DFT results

Crystal & Symmetry & Method & Density [g/cm³] & Energy above competing phases [meV/atom] & Cohesive energy [eV/atom] \\
\hline
Ce2 O4 Sr1 & #194 & DFT (r2SCAN) & 6.27 & 70 & 6.41 \\